crystal  symmetry  case  functional  result  expt.
Pb4S2SeTe  Pmm2, #25  at 2 GPa  rev-vdW-DF2  lattice constant a 4.207 Å; lattice constant b 4.459 Å; lattice constant c 11.71 Å; density 8.309 g/cm³; mean distance to the nearest neighbour 2.820 Å; shortest distance from Te to its first shell of neighbours 3.042 Å  -
LiPbAlBi2  Pmmm, #47  +2.4% biaxial strain in the (001) plane  LDA  lattice constant a 3.515 Å; lattice constant b 4.786 Å; lattice constant c 9.079 Å; density 7.166 g/cm³; mean distance to the nearest neighbour 2.880 Å; shortest distance from Pb to its first shell of neighbours 2.969 Å  -
Mg2ZnO3  P-3m1, #164  -1.2% uniaxial strain along [0001]  PBE  lattice constant a 3.036 Å; lattice constant c 7.306 Å; density 4.613 g/cm³; mean distance to the nearest neighbour 2.123 Å; shortest distance from Zn to its first shell of neighbours 2.161 Å; longest distance from Zn to its first shell of neighbours 2.161 Å  -
BaSrTi2O6  Fm-3m, #225  -0.75% uniaxial strain along [111]  PBEsol  lattice constant a 7.866 Å; density 5.688 g/cm³; mean distance to the nearest neighbour 2.128 Å; shortest distance from Sr to its first shell of neighbours 2.772 Å; longest distance from Sr to its first shell of neighbours 2.789 Å; mean transverse strain 0.174 %  -
InGa4AsSb4  R3m  -  PBE  lattice constant a 4.392 Å; lattice constant c 53.91 Å; density 5.287 g/cm³; mean distance to the nearest neighbour 2.654 Å; shortest distance from Ga to its first shell of neighbours 2.498 Å; longest distance from Ga to its first shell of neighbours 2.694 Å  -
wurtzite ZnO  P63mc  -1.5% uniaxial strain along [11-20]  PBEsol  lattice constant a 3.235 Å; lattice constant c 5.235 Å; density 5.761 g/cm³; mean distance to the nearest neighbour 1.966 Å; shortest distance from O to its first shell of neighbours 1.966 Å; longest distance from O to its first shell of neighbours 1.973 Å  unstrained ZnO (P63mc): a = 3.25, c = 5.204 Å (bulk); unstrained ZnO (zincite, P63mc): density = 5.7 g/cm³
Li2Sb2O3Te3  R3  -1% uniaxial strain along [0001]  PBEsol  lattice constant a 5.635 Å; lattice constant c 22.34 Å; density 5.580 g/cm³; mean distance to the nearest neighbour 2.342 Å; shortest distance from Te to its first shell of neighbours 2.932 Å; longest distance from Te to its first shell of neighbours 3.339 Å  -
La2CoSnO6  Fm-3m, #225  at 5 GPa  PBE  lattice constant a 7.903 Å; density 7.421 g/cm³; mean distance to the nearest neighbour 2.104 Å; shortest distance from Co to its first shell of neighbours 1.917 Å; longest distance from Co to its first shell of neighbours 1.917 Å; change in volume -5.546 %  -
AuInTe2  P-6m2, #187  at 0.5 GPa  LDA  lattice constant a 4.598 Å; lattice constant c 21.16 Å; density 7.290 g/cm³; mean distance to the nearest neighbour 2.749 Å; shortest distance from Au to its first shell of neighbours 2.655 Å; longest distance from Au to its first shell of neighbours 2.886 Å  -
Al5PAs4  R3m, #160  -  PBEsol  lattice constant a 3.988 Å; lattice constant c 48.83 Å; density 3.449 g/cm³; mean distance to the nearest neighbour 2.430 Å  -
Na2NbBiO6  R3, #146  -  PBEsol  lattice constant a 5.502 Å; lattice constant c 15.71 Å; density 5.372 g/cm³; mean distance to the nearest neighbour 2.078 Å  -
Ga2AlP3  P3m1, #156  -1% uniaxial strain along [0001]  PBEsol  lattice constant a 3.861 Å; lattice constant c 9.341 Å; density 3.572 g/cm³; mean distance to the nearest neighbour 2.348 Å; shortest distance from Al to its first shell of neighbours 2.354 Å; longest distance from Al to its first shell of neighbours 2.358 Å  -
FePt2Al  P4/mmm, #123  -  PBE  lattice constant a 3.819 Å; lattice constant c 7.907 Å  -
MnFe4B2P  I4/mcm, #140  -  PBE  lattice constant a 5.468 Å; lattice constant c 10.29 Å  -
ferroelectric LiTaO3  R3c  -2.4% biaxial strain in the (11-20) plane  PBEsol  lattice constant a 5.070 Å; lattice constant c 13.45 Å; density 7.705 g/cm³; mean distance to the nearest neighbour 1.928 Å; shortest distance from Li to its first shell of neighbours 1.981 Å; longest distance from Li to its first shell of neighbours 2.285 Å  unstrained LiTaO3 (R3c): a = 5.154, c = 13.783 Å (single crystal); unstrained LiTaO3 (trigonal, R3c): density = 7.45 g/cm³ (single crystal, 298 K)
Ru4Co  R-3m, #166  -1.2% biaxial strain in the (0001) plane  PBE  lattice constant a 2.642 Å; lattice constant c 32.54 Å; density 11.73 g/cm³; mean distance to the nearest neighbour 2.616 Å; shortest distance from Ru to its first shell of neighbours 2.598 Å; longest distance from Ru to its first shell of neighbours 2.691 Å  -
cinnabar-type HgTe  -  -  PBEsol  lattice constant a 4.511 Å; lattice constant c 10.16 Å; density 9.134 g/cm³; mean distance to the nearest neighbour 2.737 Å; shortest distance from Te to its first shell of neighbours 2.737 Å; longest distance from Te to its first shell of neighbours 2.737 Å  HgTe (zincblende, F-43m): density = 8.08 g/cm³
HfZr3O8  Pmm2, #25  -  PBE  lattice constant a 3.617 Å; lattice constant b 7.233 Å; lattice constant c 5.278 Å; density 6.976 g/cm³; mean distance to the nearest neighbour 2.075 Å; shortest distance from Hf to its first shell of neighbours 2.070 Å  -
phenacite-type Ge3N4  -  -  PBE  lattice constant a 8.127 Å; lattice constant c 3.113 Å; density 5.109 g/cm³; mean distance to the nearest neighbour 1.853 Å  a = 8.028, c = 3.077 Å (β); Ge3N4 (hexagonal): density = 5.25 g/cm³ (powder, 298 K)
W3MoSe8  Imm2, #44  -1.5% biaxial strain in the (010) plane  PBE+D3(BJ)  lattice constant a 3.231 Å; lattice constant b 25.70 Å; lattice constant c 5.597 Å; density 9.142 g/cm³; mean distance to the nearest neighbour 2.525 Å; shortest distance from Mo to its first shell of neighbours 2.521 Å  -
InAlN2  P3m1, #156  -  PBE  lattice constant a 3.336 Å; lattice constant c 5.499 Å; density 5.319 g/cm³; mean distance to the nearest neighbour 1.967 Å; shortest distance from N to its first shell of neighbours 1.876 Å; longest distance from N to its first shell of neighbours 2.202 Å  -
Pt2NiAg2Cu7  Pmm2, #25  -  LDA  lattice constant a 3.647 Å; lattice constant b 3.686 Å; lattice constant c 11.06 Å; density 12.39 g/cm³; mean distance to the nearest neighbour 2.555 Å  -
Bi2AsSb3Se4Te5  -  two-dimensional crystal, -2.4% uniaxial strain along a shortest lattice vector  LDA  lattice constant a 3.992 Å; lattice constant b 21.45 Å; mean distance to the nearest neighbour 2.865 Å; height between the outermost atoms 7.152 Å; shortest distance from Se to its first shell of neighbours 2.770 Å; longest distance from Se to its first shell of neighbours 3.059 Å  -
HfZrO4  I4_1/a, #88  +1% uniaxial strain along [001]  r2SCAN  lattice constant a 5.061 Å; lattice constant c 10.51 Å; density 8.236 g/cm³; mean distance to the nearest neighbour 2.048 Å; shortest distance from O to its first shell of neighbours 2.042 Å; longest distance from O to its first shell of neighbours 2.079 Å  -